Simulation summary

At the r2SCAN meta-GGA level, F occupying the oxygen site in underdense a-InGaZnO4 (ρ = 5.24 g cm⁻³) (O site, d(O–Ga) = 1.86, 1.90 Å and d(O–Zn) = 2.03, 2.27 Å in the defect-free cell, EF = E_CBM, chemical potentials from ½F2 and ½O2) (remark: a learned potential made the glass; not checked against measurements; one site in one model) shows an E_f (q = +1) of -0.33 eV. According to r2SCAN+rVV10//rev-vdW-DF2, Ru(0001) with adsorbed SiFCH3 (remark: the same calculation in rev-vdW-DF2 missed its lab check) has a formation energy referenced to gas-phase CH4, SiH4, HF and H2 of -2.67 eV. According to r2SCAN+rVV10//rev-vdW-DF2, atomic O adsorbed on Rh(111) precovered with 6.0 O per nm² (1.01 nm² cell) (remark: the same calculation in rev-vdW-DF2 missed its lab check on clean surfaces; the slab's lower magnetic state isn't used) has a reaction energy of formation from gaseous H2O and gaseous H2 of 0.70 eV and a weakening of adsorption relative to the clean surface (positive if weaker) of 0.54 eV. At the r2SCAN meta-GGA level, a-InGaZnO (In:Ga:Zn = 1:1:4) with one O atom replaced by F (O site with Ga, Zn and In neighbors at 1.84, 1.92 and 2.17 Å in the pristine host, Fermi level at the CBM, relative to ½F2 and ½O2) (remark: a learned potential made the glass; not checked against measurements; one site in one model) shows an E_f (q = +1) of -1.37 eV and an E_f (q = -1) of 0.19 eV. According to RPBE//rev-vdW-DF2, Mo(110) with adsorbed MoBr2 (remark: the same calculation in rev-vdW-DF2 missed its lab check) has a formation energy, ΔE_form, using solid Mo, HBr gas and H2 gas as references of -2.48 eV. According to optB88-vdW//rev-vdW-DF2, SiHN(CH3)2 adsorbed on Si-terminated hexagonal MoSi2(10-11) (remark: the same calculation in rev-vdW-DF2 missed its lab check) has a formation energy referenced to gas-phase CH4, NH3, SiH4 and H2 of 0.10 eV. At the optB88-vdW//rev-vdW-DF2 level, cyclo[C(CH3)(NCH3)N(CH3)Si] adsorbed on Ir(111) (remark: the same calculation in rev-vdW-DF2 missed its lab check) shows a formation energy referenced to gas-phase CH4, NH3, SiH4 and H2 of 1.70 eV.